At the DFT (PBEsol) level, the Al_Ge defect (site 1 of 3) in ordered Sn₀.₂₅Ge₀.₇₅C (Pm) (substitution level 1/12) (remark: doubtful: it includes the strain energy of another functional's geometry) shows a substitution energy E_sub of -0.82 eV.

According to PBEsol+D3(BJ), the (11-20) surface of AlBN2 (P3m1) (10.0 Å film) (remark: doubtful: it includes the strain energy of another functional's geometry) has a surface energy σ of 1.46 J/m^2.

At the DFT (r2SCAN) level, Mg₄Zn₃O₇ (C2/m) shows a harmonic average of the effective mass of holes over crystal directions of 1.430 m_e.

At the MACE-MPA-0 (machine-learned potential) level, the N_O defect (next to 1 Ta) in Ba₂ScTaO₆ (P4/mmm) (substitution level 1/24) shows a substitution energy E_sub of 4.42 eV.

According to DFT (PBEsol), a vanadium-for-Re substitution in MgTaReZn (F4̄3m) (substitution level 1/8) has a DOS near E_F (about ±0.4 eV) of 0.623 states/eV per atom, a spin polarisation in the vicinity of the Fermi level of -6.36 %, a total spin magnetic moment of the cell of 1.576 μB and a highest spin magnetic moment among all atomic sites of 1.306 μB.

At the DFT (PBE) level, the Cuᵢ⁰ defect in scheelite-type BaWO₄ (I4₁/a) (24-atom host supercell) (remark: doubtful) shows a calculated largest eigenvalue gap in the neighborhood of the Fermi level of 2.162 eV.

At the DFT (PBEsol) level, Cs₂TiF₆ (P3̄m1) shows a heat of formation of -3.31 eV/atom.

At the RPBE level, B1 YN (0 0 1) (t_film = 7.3 Å) shows an electron affinity χ of 2.61 eV.